DFT results

BaSrPb4Te6 (#12)
functional: DFT (r2SCAN)
min. Pb–1NN distance: 3.210 Å
largest Pb–ligand distance in the first coordination shell: 3.368 Å

PbHfO3 (#160), 15 GPa
functional: hybrid DFT (HSE06)
remark: doubtful: two programs disagree under PBEsol
min. Pb–1NN distance: 2.443 Å
largest Pb–ligand distance in the first coordination shell: 2.443 Å